DFT results

Crystal & Symmetry & Theory & Remark & ΔE_mix vs. Fm-3m Mg2C and Fm-3m Cd2C [meV atom⁻¹] \\
\hline
MgCd7C4 & P-43m & MACE-MPA-0 (machine-learned potential) & doubtful: the cell and its end members may not have kept one structure & -4.083 \\